formula; space group; system; method; a-axis lattice constant [Å]; b [Å]; cell length c [Å]; mass density [g/cc]; nearest-neighbor distance averaged over all atoms [Å]; shortest bond length from O to its first coordination sphere [Å]
SnSi2GeO8; C2; +2.4% uniaxial strain along [010]; GGA-PBEsol; 7.105; 7.292; 7.232; 3.328; 1.666; 1.629